Calculated properties

V at an Ni site in a-Ni50Ta50, site-averaged | RPBE on r2SCAN geometries (remark: not checked against measurements; a learned potential made the glass; only 1 site gave a value; sites were chosen for an easy hop of the host's atom) | vacancy exchange barrier with a neighboring Ni vacancy 2.00 eV
bare Mo(110), band of the symmetric C-H stretch of CH3 bonded to O (one mode per cell) at the reacting site before the step OMe* + H* → MeOH (earlier: MeOH dissociates at a bond to H), 1.1 nm² cell | r2SCAN+rVV10 | d_avg of the bonds involved in the stretching mode 1.093 Å | Cartesian harmonic force constant k coupling the two atoms along their bond 30.0 eV/Å²
wurtzite GaN, Li(Ga)–As(N) complex, +1 charge state, S = 1/2, symmetry close to C1 | r2SCAN on HSE06 geometries (remark: a lower, rearranged state exists) | total arsenic spin population 0.37 electrons | total gallium spin population 0.13 electrons | total lithium spin population 0.01 electrons | total nitrogen spin population 0.49 electrons
hydroxylated α-Al2O3(0001), with 15.3 bridging OH per nm², band of the antisymmetric deformation of CH3 bonded to Si (4 modes per cell) at the reacting site after the step O-H* + O-SiMe2(NMe2)* → (O)2SiMe2* + HNMe2 (earlier: SiMe2(NMe2)2 binds at O-H and loses NMe2 as HNMe2), 1.4 nm² cell | r2SCAN+rVV10 (remark: such values missed their lab check in r2SCAN+rVV10; the product may have lower forms) | harmonic freq. (intensity-weighted avg.) 1439 cm-1 | harmonic wavenumber ν̃ of the deuterated analogue (D instead of H) 1039 cm-1